{"formula": "a-InGaZnO (In:Ga:Zn = 5:1:3)", "case": "O atom (bonded to 2 In and 2 Zn; 3.49 Å from the defect) at an O vacancy holding one H (charge -1; as H on metal; the missing O was bonded to 2 In, 1 Ga and 1 Zn; nearest metals Ga at 1.8 Å, In at 2.1 Å, In at 2.2 Å, Zn at 2.2 Å and In at 3.5 Å)", "xc": "DFT-r2SCAN", "remark": "not checked against measurements; a learned potential made the glass; it may ionize in a larger cell; metals trap two of the electrons, and in HSE06 such forms are almost never as stable as charge +1; without the cell's charged background, about 0.2 eV higher per unit of positive charge; with the core hole its sign may differ", "initial-state chemical shift of the O 1s binding energy from its mean in the defect-free film [eV]": -0.42, "initial-state O 1s core-level shift (CLS) from the same atom's binding energy in the pristine structure [eV]": -0.10}
{"formula": "AlSc", "sg": "Pm3̄m, No. 221", "case": "vacancy-mediated migration of Au, Sc-site species + V_Sc pair, chemical-potential range cut off by elemental precipitation or spontaneous vacancies, stability against other compounds not imposed", "xc": "optB86b-vdW on r2SCAN geometries", "remark": "the same calculation in r2SCAN missed its lab check; the whole cell distorts, so it may depend on the cell's size; an upper bound; diffusion in real samples may be far faster", "diffusion activation energy at the equilibrium vacancy concentration under Sc-rich conditions [eV]": 2.21, "diffusion activation energy at the equilibrium vacancy concentration under Al-rich conditions [eV]": 1.26}
{"formula": "gas-phase conversion of W(OH)Br₄ to W(OH)₂Br₃ via protonolysis by H₂O with release of HBr", "xc": "transition-state theory with Eckart tunneling on r2SCAN-D4//ωB97X-D3(BJ)", "remark": "the same calculation in ωB97M-V missed its lab check on rates; strong spin-orbit coupling is left out", "log10 k_HPL at 100 °C (k in cm³/molecule/s)": -13.7, "log10 k_HPL at 200 °C (k in cm³/molecule/s)": -13.7, "log10 k_HPL at 300 °C (k in cm³/molecule/s)": -13.7, "log10 k_HPL at 400 °C (k in cm³/molecule/s)": -13.6}
{"formula": "N₂H₄* → NH₂NH* + H* on Ru(0001) precovered with 2.0 CH₂CHCHCH₂/nm²", "case": "simulation cell of 1.02 nm² in the surface plane", "xc": "rev-vdW-DF2", "remark": "this method missed its lab check on clean surfaces' barriers", "forward barrier E_a,fwd, referenced to the adsorbed reactant [eV]": 0.80, "reverse reaction barrier with respect to separately adsorbed products [eV]": 1.58, "change in apparent activation energy relative to the clean surface, both measured from the gas phase [eV]": 0.47}
{"formula": "surface-hydroxylated m-HfO₂(001) (7.6 OH_br/nm²)", "case": "C atom (bonded to 3 H and C) of intact adsorbed acetic acid, surface coverage 0.95 nm⁻²", "xc": "PBEsol ΔSCF on r2SCAN+rVV10 geometries", "remark": "not checked against measurements; at best metastable, as a reacted form is lower", "C 1s core-level shift with respect to C bound to 3 H and another C in gaseous AcOH [eV]": -0.48}
{"formula": "diamond-cubic Ge", "sg": "Fd3̄m, No. 227", "case": "substitutional Co dopant (Co_Ge), at the measured lattice, charge 0, spin 1/2, about C3v symmetry, nucleus: Ge with 4 Ge at 2.44 to 2.45 Å, 4.01 Å from the atom with the most spin, mean of 3 alike", "xc": "DFT-HSE06", "remark": "may be spin-contaminated", "integrated spin magnetization in the atom's Voronoi volume [electrons]": 0.005, "net s-electron spin within the atom's projector augmented-wave sphere [electrons]": 0.004, "d-orbital spin population in the atom's PAW sphere [electrons]": -0.001}
{"formula": "indium zinc oxide (amorphous, 1 In per 5 Zn)", "case": "O atom (bonded to 1 In and 3 Zn; 3.47 Å from the defect) at interstitial H (charge +1; as a hydroxyl; nearest metals Zn at 2.2 Å, Zn at 2.4 Å, Zn at 2.5 Å, Zn at 2.6 Å and Zn at 3.0 Å)", "xc": "LAK on r2SCAN geometries", "remark": "such values missed their lab check; a learned potential made the glass; includes a lasting rearrangement of the glass", "¹⁷O quadrupolar coupling constant C_Q [MHz]": 3.44}
{"formula": "wurtzite AlN", "sg": "P6₃mc, No. 186", "case": "Sr dopant on an Al site (Sr_Al), charge +1, spin 1, about Cs symmetry, nucleus: Al with 4 N at 1.85 to 1.90 Å, 1.9 Å from the atom with the most spin, mean of 4 alike", "xc": "PBEsol on HSE06 geometries", "remark": "the isotropic part lacks core polarization", "²⁷Al isotropic hyperfine coupling constant [MHz]": -8.67, "²⁷Al anisotropic hyperfine constant b (A∥ = a + 2b) [MHz]": 0.26}
{"formula": "Bi4 cluster on Ag(111)", "case": "energetically preferred 3D or upright adsorption geometry", "xc": "r2SCAN+rVV10", "shortest Bi-Bi distance in the cluster [angstrom]": 3.07, "distance to the nearest surface Ag atom [angstrom]": 3.08, "total Bader charge of the cluster [e]": 0.35, "net spin magnetization of the cluster by Hirshfeld partitioning [μ_B]": 0.0, "E_adh (vs. isolated cluster at its as-adsorbed geometry, positive if bound) [eV]": 2.34}
{"formula": "orthorhombic Hf₀.₅Zr₀.₅O₂ capacitor with TiN(111) electrodes", "case": "N atom (bonded to 3 Ti at 2.13 to 2.16 Å and 2 Zr at 2.17 to 2.28 Å; 2.9 Å from the defect's centre; 1.3 Å outside the electrode's outer plane that the polarization points towards) at F on O's site (1.1 Å outside the electrode's outer plane that the polarization points towards) in a stack", "xc": "LAK ΔSCF on r2SCAN geometries", "remark": "atoms' shifts narrowly missed their lab check; one small model of the interface; includes a wider rearrangement of the stack; atoms move off their sites; the stack's own moments are left out", "Fermi-level-referenced N 1s binding energy (calibrated with one measured line) [eV]": 396.74, "ΔBE of N 1s (reference: mean line inside the electrode, defect absent) [eV]": -0.25}
{"formula": "β-Ga2O3", "sg": "C2/m", "case": "C on O's site, charge -1, spin 1/2, on the O site with 3 Ga at a mean 1.87 Å, about Cs symmetry, nucleus: Ga with 1 C at 1.87 Å and 3 O at 1.87 to 1.91 Å, 1.87 Å from the atom with the most spin, mean of 2 alike", "xc": "DFT-HSE06", "nuclear quadrupole coupling constant (NQCC) of gallium-69 [MHz]": -46.2, "asymmetry parameter η": 0.29, "integrated spin magnetization in the atom's Voronoi volume [electrons]": 0.015, "net s-electron spin within the atom's projector augmented-wave sphere [electrons]": -0.009, "p-projected spin magnetization within the atom's PAW sphere [electrons]": -0.001, "d-orbital spin population in the atom's PAW sphere [electrons]": 0.015}
{"formula": "gaseous Ru(OH)3", "case": "name: trihydroxoruthenium", "xc": "binary-encounter-Bethe (BEB) theory on G0W0 levels//ωB97X-D3(BJ)", "remark": "not checked against measurements", "70 eV total electron ionisation (EI) cross-section [Å²]": 12.3, "100 eV total electron ionisation (EI) cross-section [Å²]": 12.4, "200 eV total electron ionisation (EI) cross-section [Å²]": 10.5, "500 eV total electron ionisation (EI) cross-section [Å²]": 6.47, "1000 eV total electron ionisation (EI) cross-section [Å²]": 4.01}
{"formula": "zinc-blende GaP", "sg": "F-43m", "case": "Si on Ga's site, charge +1, Td symmetry", "xc": "HSE06 at r2SCAN's lattice", "mean Si–P distance over 4 neighbors of the defect Si atom in a 64-site cell with one k-point [angstrom]": 2.282}
{"formula": "2H-MoSe₂", "sg": "P6₃/mmc, No. 194", "case": "Ba dopant on a Mo site (Ba_Mo), atoms exchanged with reservoirs of the pure elements", "xc": "DFT-HSE06", "remark": "not converged with the cell's size; a hybrid suits this metal reservoir poorly; not checked against measurements", "formation energy in the 0 charge state with the Fermi level at the valence band maximum [eV]": 5.50}
{"formula": "sinoite (Si₂N₂O)", "case": "Ti dopant on a Si site (Ti_Si), spin state with total moment 2 μB for defect charge -2 and 1 μB for defect charge -3, metastable form of the defect at charge -2", "xc": "DFT-HSE06", "remark": "one charge is never the lowest (negative U); such values missed their lab check", "emission bandwidth at 0 K for electron capture by a center of charge -2 [eV]": 0.70, "emission FWHM at 0 K for hole capture in charge state -3 [eV]": 0.62}
{"formula": "wurtzite GaN", "sg": "P63mc", "case": "Mn on Ga's site next to Si on Ga's site, charge 0, spin 5/2, about Cs symmetry, nucleus: Ga with 4 N at 1.90 to 1.96 Å, 3.19 Å from the atom with the most spin, mean of 2 alike", "xc": "DFT-HSE06", "remark": "the isotropic part lacks core polarization", "gallium-69 hyperfine parameter along the principal axis of weakest coupling [MHz]": 7.59, "⁶⁹Ga principal hyperfine coupling constant (second largest in magnitude) [MHz]": 8.41, "largest-magnitude principal value of the ⁶⁹Ga hyperfine tensor [MHz]": 9.78}
{"formula": "diffusion of the pair of substitutional Cl and a vacancy on Si sites along the coincidence interface of tetragonal MoSi2(110) with N-terminated TiN(111)", "case": "surface cell ratio 4:9, misorientation 0.1°, ε1 = 0.9% and ε2 = 0.6% in TiN", "xc": "DFT-r2SCAN", "remark": "this method missed its lab check; an idealized interface", "segregation energy relative to the same defect in bulk MoSi₂ (negative = favourable) [eV]": -3.03}
{"formula": "originally bare Cu₂O(111) in which 0.8 O per nm² were replaced by 2 Cl apiece", "case": "reaction O(surface) + Cl2(g) → 2 Cl(surface) + 1/2 O2(g), lateral cell area of 1.24 nm²", "xc": "RPBE//r2SCAN+rVV10", "remark": "not checked against measurements; a rebuilt layer, which a real surface needn't reach; its electronic state is in doubt", "mean differential reaction energy over the range from zero to this coverage [eV]": -2.33}
{"formula": "cubic Sc₂O₃", "case": "F–Zr defect pair (F_O–Zr_Sc), defect charge 0, Sc site with CN = 6, host d(Sc–O) = 2.08–2.16 Å", "xc": "DFT-r2SCAN", "remark": "such values missed their lab check, which had only other elements", "Sc 2p binding-energy shift from the defect-free crystal in the initial-state approximation (average of 2 atoms 2.7 Å from the defect center) [eV]": 0.34, "initial-state ΔBE(Sc 2p) vs. defect-free crystal (single atom at r = 3.1 Å from defect center) [eV]": 0.21, "initial-state ΔBE(Sc 2p) vs. defect-free crystal (single atom at r = 4.2 Å from defect center) [eV]": -0.44, "initial-state ΔBE(Sc 2p) vs. defect-free crystal (single atom at r = 4.4 Å from defect center) [eV]": -0.28, "initial-state ΔBE(Sc 2p) vs. defect-free crystal (single atom at r = 4.5 Å from defect center) [eV]": -0.57}
{"formula": "Zn_Ga substituent at a Ga dangling-bond site with three N back-bonds near the SiO₂/polar-GaN interfaces", "case": "distance from interface 1 0.7 Å, within GaN, (0001) Ga-face in contact with SiO₂", "xc": "DFT-HSE06", "remark": "one site in one model; shallow levels aren't counted", "charge state stable throughout the band gap of GaN [e]": 0.00}
{"formula": "4H-SiC", "sg": "P6₃mc, No. 186", "case": "Rh dopant on a Si site (Rh_Si), 4H polytype, charge -2, spin 3/2, on the hexagonal site of Si, about C3v symmetry, nucleus: Rh with 4 C at 2.07 to 2.09 Å, part of the defect and with the most spin", "xc": "PBEsol on HSE06 geometries", "integrated spin magnetization in the atom's Voronoi volume [electrons]": 1.139}
{"formula": "I adsorbed on clean Si(111)-2×2 (adatom and rest-atom structure), 10.4 atoms/nm²", "case": "reaction HI(g) → I(surface) + 1/2 H2(g), lateral cell area of 1.53 nm²", "xc": "r2SCAN+rVV10", "remark": "this method missed its lab check on metals; a rebuilt layer, which a real surface needn't reach", "mean differential reaction energy over the range from zero to this coverage [eV]": -1.23}
{"formula": "NH₃* → NH₂* + H* step on an Rh(111) slab with 2.5 Me-amd per nm² already adsorbed", "case": "1.57 nm² cell, Me-amd: N,N'-dimethylacetamidinate", "xc": "rev-vdW-DF2", "N-H bond length in the transition state (breaking bond) [angstrom]": 1.66, "transition-state imaginary-mode wavenumber with immobile slab atoms, sign dropped [cm-1]": 880, "Q_ads^TS (Bader, net) [e]": -0.22, "zero-point energy correction to the forward activation energy [eV]": -0.29}
{"formula": "Ni(iPr-amd)2* → Ni(CH₃CH(CH₃)NC(CH₃)NC(CH₃)CH₃)(iPr-amd)* + H* on Al/Ni-terminated NiAl(110) precovered with 1.8 CH₃CH(CH₂)CH₃ per nm²", "case": "1.64 nm² cell, iPr-amd: N,N'-diisopropylacetamidinate", "xc": "RPBE//rev-vdW-DF2", "remark": "the clean surface was searched harder than the layer; it binds differently on the clean surface", "change in apparent activation energy relative to the clean surface, both measured from the gas phase [eV]": 1.28}
{"formula": "monoclinic ZrO₂", "sg": "P2₁/c, No. 14", "case": "Ge–La defect pair (Ge_Zr–La_Zr), charge 0, spin 1/2, about C1 symmetry, nucleus: O with 3 Zr at 2.05 to 2.17 Å, 2.7 Å from the atom with the most spin", "xc": "DFT-HSE06", "remark": "a lower, rearranged state exists", "principal component of A(¹⁷O) with the smallest absolute value [MHz]": 0.13, "principal component of A(¹⁷O) with the second-largest magnitude [MHz]": 0.19, "¹⁷O principal hyperfine coupling constant (largest in magnitude) [MHz]": -9.60, "core contribution to the ¹⁷O Fermi contact term [MHz]": 2.54}
{"formula": "InP:Y (F-43m, [Y] = 1.2×10²¹ cm⁻³, 6.25% of the In sublattice)", "case": "regular array of uncharged dopant atoms, r2SCAN+rVV10-optimized cell of the undoped host, spin-orbit effects omitted", "xc": "DFT-r2SCAN", "remark": "the same calculation in HSE06 missed its lab check", "calculated change in E_g with doping (host-like valence edge to host-like conduction edge) [eV]": 0.261}
{"formula": "cubic In₂O₃", "case": "Ga–Zn defect pair (Ga_In–Zn_In), charge 0, spin 1/2, on the In site with 6 O at a mean 2.18 Å and the In site with 6 O at a mean 2.19 Å, about C1 symmetry, nucleus: In with 6 O at 2.13 to 2.21 Å, 2.21 Å from the atom with the most spin", "xc": "r2SCAN on HSE06 geometries", "remark": "a lower, rearranged state exists; the isotropic part lacks core polarization", "Fermi contact hyperfine parameter a of ¹¹⁵In [MHz]": -107, "anisotropic ¹¹⁵In hyperfine interaction constant b (A∥ = a + 2b) [MHz]": -3.08}
{"formula": "LiF surface with (100) orientation", "case": "ligand transfer F* + Si(CH3)4 → CH3* + SiF(CH3)3, which hands CH3 to a top Li atom (originally bonded to 5 F), lateral cell area of 1.18 nm²", "xc": "rev-vdW-DF2//r2SCAN+rVV10", "remark": "not checked against measurements; includes a rearrangement after desorption", "desorption energy of the volatile product [eV]": -0.66}
{"formula": "Mo(110), with half a layer of O in threefold hollows (2×1)", "case": "band of the rock of CH3 bonded to Si (mixed with the antisymmetric Si-C stretch of CH3 bonded to Si; the 2nd highest in wavenumber of 3 such; 2 modes per cell) at the reacting site after the step SiMe3(NMe2) → SiMe3* + NMe2*, 1.1 nm² cell", "xc": "r2SCAN+rVV10", "remark": "such values missed their lab check in r2SCAN+rVV10; the product may have lower forms", "lowest harmonic frequency in the band [cm-1]": 751, "highest harmonic frequency in the band [cm-1]": 765}
{"formula": "aqueous cleavage of the Si-O bond of Si(CH=CH2)(CH3)2-OSiH3 (a cluster model of a silylated oxide or low-k film) by water (helped by H3PO4)", "case": "3 extra explicit H2O, [etchant] = 1 M, direct, adduct-free alternative to the lowest pathway found", "xc": "ωB97M-V/C-PCM//B3LYP-D4", "remark": "this method missed its lab check", "effective activation Gibbs energy at 25 °C (maximum rise above the lowest preceding minimum, reactants included) [kJ/mol]": 116.2}
{"formula": "β-Si3N4", "sg": "P63/m", "case": "C on Si's site, net spin 0 μB at charge -2 and 1 μB at charge -3", "xc": "HISS", "remark": "one charge is never the lowest (negative U); one vibration describes it poorly; the carrier changes its orbital on the way; from an extrapolated curve; such barriers missed their lab check, and real ones can be far lower", "electron capture barrier from Marcus theory (initial charge state -2) [eV]": 0.36}
{"formula": "one adsorbed Au atom on an Mg(0001) substrate", "xc": "r2SCAN+rVV10", "adatom–Mg bond length (shortest) at the lowest-barrier diffusion transition state [angstrom]": 2.53, "height h at the TS of the most favorable hop, above the top atom of the clean surface [angstrom]": 1.55, "abs(m_s) of the adatom from Hirshfeld partitioning, saddle point of the lowest-barrier hop [μ_B]": 0.00}